Calculated properties

trigonal TaZrS3Te (P3m1, trigonal), at 0.5 GPa by PBE+D3(BJ) => volume 21.6 Å³/atom